Simulation summary

At the DFT (r2SCAN) level, the Ge_Si–V_N complex in beta-silicon nitride in P6₃/m (3-fold Si-coordinated N site, mean distance 1.74 Å, total magnetic moment 1 μB for q = -2 and 0 μB for q = -3, metastable configuration for q = -2) (remark: it has rearranged away from the named sites; such values missed their lab check) shows a Franck–Condon shift dFC in charge state -2, from the geometry of charge state -3 of 1.01 eV, a Huang–Rhys factor S for relaxation in charge state -2 from the geometry of charge state -3 of 26, an effective mode energy in charge state -2, one-dimensional -2/-3 configuration coordinate of 33 meV, a Franck–Condon shift dFC in charge state -3, from the geometry of charge state -2 of 1.04 eV, a Huang–Rhys factor S for relaxation in charge state -3 from the geometry of charge state -2 of 26 and an effective mode energy in charge state -3, one-dimensional -2/-3 configuration coordinate of 34 meV.